- ZrTiSi2 (space group P-6m2, No. 187): LDA average volume per atom 17.1 Å^3/atom
- TiSi3O8 (space group P2/m, No. 10): PBEsol average volume per atom 8.5 Å^3/atom
- BiRuO3 (space group R3c, No. 161), (11-20) biaxial strain, ε = +1%: PBEsol average volume per atom 11.9 Å^3/atom
- WMoO4 (space group P-6m2, No. 187), ε_[1-100] = +0.5%, uniaxial: PET-MAD-S 1.6+D3(BJ) (machine-learned potential) average volume per atom 11.6 Å^3/atom